Calculations on CaY2S4 (Fd-3m) (at 600 K) with r2SCAN+rVV10 yield a size of cubic forces relative to harmonic forces in per cent for classical thermal motion of 27, a percent of heat-carrying phonon scattering due to four-phonon processes of 13 and a percent of lattice heat conduction due to interband phonon tunneling of 12.

Calculations on CaIn2P2 (R-3m) (at 300 K) with r2SCAN+rVV10 yield a size of cubic forces relative to harmonic forces in per cent for classical thermal motion of 20, a percent of heat-carrying phonon scattering due to four-phonon processes of 5 and a percent of lattice heat conduction due to interband phonon tunneling of 1.

With r²SCAN, we obtain for Cr₃Al₂CuS₈ (R3m, rhombohedral) (at 600 K) a size of cubic forces relative to harmonic forces in per cent for classical thermal motion of 22, a percent of heat-carrying phonon scattering due to four-phonon processes of 9 and a percent of lattice heat conduction due to interband phonon tunneling of 5.

With r2SCAN+U, we obtain for Nb₆MnK₂Cl₁₈ (R-3, rhombohedral) (at 300 K) a size of cubic forces relative to harmonic forces in per cent for classical thermal motion of 16, a percent of heat-carrying phonon scattering due to four-phonon processes of 19 and a percent of lattice heat conduction due to interband phonon tunneling of 28.

With r²SCAN, we obtain for PdRuHf₂Sb₂ (I-42d, tetragonal) (at 300 K) a size of cubic forces relative to harmonic forces in per cent for classical thermal motion of 13, a percent of heat-carrying phonon scattering due to four-phonon processes of 3 and a percent of lattice heat conduction due to interband phonon tunneling of 3.

Calculations on MgCu₂SiSe₂S₂ (Fmm2, orthorhombic) (at 600 K) with r²SCAN yield a size of cubic forces relative to harmonic forces in per cent for classical thermal motion of 28, a percent of heat-carrying phonon scattering due to four-phonon processes of 25 and a percent of lattice heat conduction due to interband phonon tunneling of 8.

With r2SCAN+rVV10, we obtain for 1T-PtS₂ (at 300 K) a size of cubic forces relative to harmonic forces in per cent for classical thermal motion of 12, a percent of heat-carrying phonon scattering due to four-phonon processes of 4 and a percent of lattice heat conduction due to interband phonon tunneling of 0.00.

With r²SCAN, we obtain for CuAu-ordered AlCuS₂ (at 600 K) a size of cubic forces relative to harmonic forces in per cent for classical thermal motion of 28, a percent of heat-carrying phonon scattering due to four-phonon processes of 26 and a percent of lattice heat conduction due to interband phonon tunneling of 4.

With r²SCAN, we obtain for PdSe2 (Pa-3) (at 300 K) a size of cubic forces relative to harmonic forces in per cent for classical thermal motion of 24, a percent of heat-carrying phonon scattering due to four-phonon processes of 8 and a percent of lattice heat conduction due to interband phonon tunneling of 10.

With r2SCAN+U, we obtain for CrCaB₃O₇ (Cmme, orthorhombic) (at 300 K) a size of cubic forces relative to harmonic forces in per cent for classical thermal motion of 11, a percent of heat-carrying phonon scattering due to four-phonon processes of 11 and a percent of lattice heat conduction due to interband phonon tunneling of 6.

With r2SCAN+U, we obtain for CoB₄O₇ (Cmcm, orthorhombic) (at 300 K) a size of cubic forces relative to harmonic forces in per cent for classical thermal motion of 10, a percent of heat-carrying phonon scattering due to four-phonon processes of 4 and a percent of lattice heat conduction due to interband phonon tunneling of 3.

With r2SCAN+rVV10, we obtain for Sr₅BaS₆ (C2/m, monoclinic) (at 300 K) a size of cubic forces relative to harmonic forces in per cent for classical thermal motion of 18 and a percent of heat-carrying phonon scattering due to four-phonon processes of 6.

With r²SCAN, we obtain for La3MnFeS7 (P63) (at 300 K) a size of cubic forces relative to harmonic forces in per cent for classical thermal motion of 19, a percent of heat-carrying phonon scattering due to four-phonon processes of 6 and a percent of lattice heat conduction due to interband phonon tunneling of 15.

Calculations on CrPSeS3 (C2/m) (at 600 K) with r2SCAN+rVV10 yield a size of cubic forces relative to harmonic forces in per cent for classical thermal motion of 23, a percent of heat-carrying phonon scattering due to four-phonon processes of 9 and a percent of lattice heat conduction due to interband phonon tunneling of 3.

With r²SCAN, we obtain for ZnMgGeO₄ (P4₁22, tetragonal) (at 600 K) a size of cubic forces relative to harmonic forces in per cent for classical thermal motion of 22, a percent of heat-carrying phonon scattering due to four-phonon processes of 8 and a percent of lattice heat conduction due to interband phonon tunneling of 14.

Calculations on YVO4 (I41/amd) (at 600 K) with r²SCAN yield a size of cubic forces relative to harmonic forces in per cent for classical thermal motion of 19, a percent of heat-carrying phonon scattering due to four-phonon processes of 15 and a percent of lattice heat conduction due to interband phonon tunneling of 13.

With r2SCAN+rVV10, we obtain for Ba2SiS4 (P21/m) (at 300 K) a size of cubic forces relative to harmonic forces in per cent for classical thermal motion of 18, a percent of heat-carrying phonon scattering due to four-phonon processes of 10 and a percent of lattice heat conduction due to interband phonon tunneling of 8.

Calculations on Ta₂Mg₃O₈ (Cmce, orthorhombic) (at 300 K) with r²SCAN yield a size of cubic forces relative to harmonic forces in per cent for classical thermal motion of 15, a percent of heat-carrying phonon scattering due to four-phonon processes of 3 and a percent of lattice heat conduction due to interband phonon tunneling of 6.

With r²SCAN, we obtain for SrPO₃F (P2₁/c, monoclinic) (at 300 K) a size of cubic forces relative to harmonic forces in per cent for classical thermal motion of 14, a percent of heat-carrying phonon scattering due to four-phonon processes of 19 and a percent of lattice heat conduction due to interband phonon tunneling of 17.

Calculations on RhBa₂O₄ (I4₁/acd, tetragonal) (at 300 K) with r²SCAN yield a size of cubic forces relative to harmonic forces in per cent for classical thermal motion of 19 and a percent of heat-carrying phonon scattering due to four-phonon processes of 22.

Calculations on Al₃O₇P (R3m, rhombohedral) (at 300 K) with r²SCAN yield a size of cubic forces relative to harmonic forces in per cent for classical thermal motion of 12, a percent of heat-carrying phonon scattering due to four-phonon processes of 15 and a percent of lattice heat conduction due to interband phonon tunneling of 3.

With r²SCAN, we obtain for WMg₂AgO₆ (P1, triclinic) (at 600 K) a size of cubic forces relative to harmonic forces in per cent for classical thermal motion of 24, a percent of heat-carrying phonon scattering due to four-phonon processes of 15 and a percent of lattice heat conduction due to interband phonon tunneling of 28.

With r2SCAN+U, we obtain for Ni2MnTi3(PO4)6 (R3) (at 300 K) a size of cubic forces relative to harmonic forces in per cent for classical thermal motion of 13, a percent of heat-carrying phonon scattering due to four-phonon processes of 19 and a percent of lattice heat conduction due to interband phonon tunneling of 31.

With r²SCAN, we obtain for LiScO2 (I41/amd) (at 300 K) a size of cubic forces relative to harmonic forces in per cent for classical thermal motion of 14, a percent of heat-carrying phonon scattering due to four-phonon processes of 30 and a percent of lattice heat conduction due to interband phonon tunneling of 12.

Calculations on NiCu₂Ba₂F₁₂ (P-1, triclinic) (at 600 K) with r2SCAN+U yield a size of cubic forces relative to harmonic forces in per cent for classical thermal motion of 29, a percent of heat-carrying phonon scattering due to four-phonon processes of 16 and a percent of lattice heat conduction due to interband phonon tunneling of 37.

Calculations on Ca₃TeSe₂ (P-3m1, trigonal) (at 600 K) with r2SCAN+rVV10 yield a size of cubic forces relative to harmonic forces in per cent for classical thermal motion of 27, a percent of heat-carrying phonon scattering due to four-phonon processes of 16 and a percent of lattice heat conduction due to interband phonon tunneling of 5.

With r²SCAN, we obtain for CuRu₂P₄O₁₄ (P-1, triclinic) (at 300 K) a size of cubic forces relative to harmonic forces in per cent for classical thermal motion of 14, a percent of heat-carrying phonon scattering due to four-phonon processes of 19 and a percent of lattice heat conduction due to interband phonon tunneling of 8.

Calculations on Ga₄MnZnSe₈ (C2, monoclinic) (at 300 K) with r2SCAN+rVV10 yield a size of cubic forces relative to harmonic forces in per cent for classical thermal motion of 19, a percent of heat-carrying phonon scattering due to four-phonon processes of 9 and a percent of lattice heat conduction due to interband phonon tunneling of 2.

Calculations on AgRu₂P₄O₁₄ (P-1, triclinic) (at 600 K) with r²SCAN yield a size of cubic forces relative to harmonic forces in per cent for classical thermal motion of 19, a percent of heat-carrying phonon scattering due to four-phonon processes of 31 and a percent of lattice heat conduction due to interband phonon tunneling of 46.

Calculations on perovskite OsNaO₃ (at 600 K) with r²SCAN yield a size of cubic forces relative to harmonic forces in per cent for classical thermal motion of 25, a percent of heat-carrying phonon scattering due to four-phonon processes of 12 and a percent of lattice heat conduction due to interband phonon tunneling of 15.

With r²SCAN, we obtain for Mg2B24C (P-4n2) (at 600 K) a size of cubic forces relative to harmonic forces in per cent for classical thermal motion of 17, a percent of heat-carrying phonon scattering due to four-phonon processes of 11 and a percent of lattice heat conduction due to interband phonon tunneling of 24.

Calculations on Tb3CuSiS7 (P63) (at 300 K) with r²SCAN yield a size of cubic forces relative to harmonic forces in per cent for classical thermal motion of 16, a percent of heat-carrying phonon scattering due to four-phonon processes of 6 and a percent of lattice heat conduction due to interband phonon tunneling of 9.